{"compound": "a-Al2O3 slab with 7.2 surface OH per nm²", "system": "reaction [C2H5O]* + Hf(NMe2)4 → NMe2* + [C2H5O]Hf(NMe2)3 (Hf(NMe2)4 = tetrakis(dimethylamido)hafnium) at a full inhibitor layer of ethanol (bound by EtOH + OH* → C2H5O* + H2O; 5.4 per nm²), less one molecule per cell,, surface cell area 1.11 nm²", "method": "HSE06-D3(BJ)//r2SCAN+rVV10", "remark": "not checked against measurements; from a constrained structure, not a true saddle; one patch of a glass that a learned potential made; the slab has a lower form", "transition-state energy (relative to the separated reactants) [eV]": 0.36, "activation barrier (from the adsorbed state) [eV]": 1.30}
{"compound": "(0001)-oriented β-Si3N4 covered by NH2 and NH species at respective areal densities of 6.0 and 6.0 per nm²", "system": "etch step (*N)2(*NH)GeF + HCl(g) → (*N)2GeClF···*NH2 (HCl adding across the Ge-N back bond (to *NH); Ge in place of the reacting Si atom), cell area 1.50 nm²", "method": "r2SCAN+rVV10", "remark": "this method missed its lab check on barriers; a higher saddle may lie on the way", "transition-state energy (relative to the separated reactants) [eV]": 0.19, "reverse barrier (from an intermediate) [eV]": 0.94}
{"compound": "a-HfO2 slab with 6.7 surface OH per nm²", "system": "reaction O-H* + HfCl4 → O-HfCl3* + HCl at a full inhibitor layer of acetylacetone (enol) (bound by Hacac + OH* → C5H7O2* + H2O; 3.3 per nm²), less one molecule per cell,, surface cell area 1.19 nm²", "method": "ωB97M-V//r2SCAN+rVV10", "remark": "not checked against measurements; from a constrained structure, not a true saddle; one patch of a glass that a learned potential made; the true top may be higher", "transition-state energy (relative to the separated reactants) [eV]": -0.70}
{"compound": "a-SiO2 slab with 4.1 surface OH per nm²", "system": "reaction O-H* + Ru(EtCp)2 → O-Ru(EtCp)* + EtCpH (Ru(EtCp)2 = bis(ethylcyclopentadienyl)ruthenium) at a full inhibitor layer of CF3COOH (bound by CF3COOH + OH* → C2O2F3* + H2O; 3.4 per nm²), less one molecule per cell,, surface cell area 1.45 nm²", "method": "rev-vdW-DF2//r2SCAN+rVV10", "remark": "not checked against measurements; an unconfirmed saddle; one patch of a glass that a learned potential made; the slab has a lower form", "transition-state energy (relative to the separated reactants) [eV]": 1.86, "activation barrier (from the adsorbed state) [eV]": 2.58}
{"compound": "bare Ru(0001)", "system": "reaction Ru(dmbd)(CO)3 → Ru(dmbd)(CO)2* + CO* (Ru(dmbd)(CO)3 = tricarbonyl(2,3-dimethylbutadiene)ruthenium) at a full inhibitor layer of 3-hexyne (bound by hexyne → C6H9* + ½ H2; 3.2 per nm²), 1.57 nm² cell", "method": "rev-vdW-DF2//r2SCAN+rVV10", "remark": "not checked against measurements", "transition-state energy (relative to the separated reactants) [eV]": 1.59, "activation barrier (from the adsorbed state) [eV]": 1.97, "reaction energy (from the separated reactants to the adsorbed products) [eV]": -0.37}
{"compound": "clean (110) facet of W", "system": "reaction HfCl4 → HfCl3* + Cl* at a full inhibitor layer of diethyl sulfide (bound by Et2S → C2H5S* + C2H5*; 2.7 per nm²), less one molecule per cell,, surface cell area 1.48 nm²", "method": "rev-vdW-DF2//r2SCAN+rVV10", "remark": "not checked against measurements", "transition-state energy (relative to the separated reactants) [eV]": -1.79, "activation barrier (from the adsorbed state) [eV]": 0.34, "shift of the transition-state energy by the inhibitor (inhibited less uninhibited surface, each at its best site) [eV]": 0.83, "reaction energy (from the separated reactants to the adsorbed products) [eV]": -1.88}
{"compound": "amorphous Ta2O5 with 4.7 OH per nm²", "system": "reaction MoO2Br2 → MoO2Br* + Br*, 1.27 nm² cell", "method": "ωB97M-V//r2SCAN+rVV10", "remark": "r2SCAN+rVV10 missed its lab check on barriers; a higher saddle may lie on the way; one patch of a glass that a learned potential made; other bonds change too; the saddle may be that of another motion; the slab has a lower form", "transition-state energy (relative to the separated reactants) [eV]": -1.45}
{"compound": "clean (110) facet of Mo", "system": "reaction Mo(NtBu)2(NMe2)2 → Mo(NtBu)2(NMe2)* + NMe2* (Mo(NtBu)2(NMe2)2 = bis(tert-butylimido)bis(dimethylamido)molybdenum) at a full inhibitor layer of bis(dimethylamino)dimethylsilane (bound by SiMe2(NMe2)2 → SiC6H17N2* + ½ H2; 2.0 per nm²), surface cell area 1.54 nm²", "method": "optB88-vdW//r2SCAN+rVV10", "remark": "not checked against measurements; a higher saddle may lie on the way; an unconfirmed saddle; the inhibitors move aside, over an unknown barrier", "transition-state energy (relative to the separated reactants) [eV]": 2.52, "activation barrier (from the adsorbed state) [eV]": 3.54, "shift of the transition-state energy by the inhibitor (inhibited less uninhibited surface, each at its best site) [eV]": 6.55}
{"compound": "clean TiN(100) surface", "system": "reaction Mo(PhEt)2 → Mo(PhEt)* + PhEt* (Mo(PhEt)2 = bis(ethylbenzene)molybdenum) at a full inhibitor layer of aniline (bound by aniline → C6H6N* + ½ H2; 4.5 per nm²), surface cell area 1.78 nm²", "method": "rev-vdW-DF2//r2SCAN+rVV10", "remark": "not checked against measurements; a structure isn't fully relaxed; a surface atom is drawn up, over an unknown barrier; from a constrained structure, not a true saddle; its electronic state is in doubt", "transition-state energy (relative to the separated reactants) [eV]": 4.99, "shift of the transition-state energy by the inhibitor (inhibited less uninhibited surface, each at its best site) [eV]": 4.78}